Simulation summary

We ran r2SCAN on F adatom on hcp Ru(10-11), one per simulation cell (terminated with the top layer 0.34 Å above the second layer, surface cell area 105 Å²) and found that its mean Ru–F bond distance across the interface between added atoms and substrate is 2.22 Å.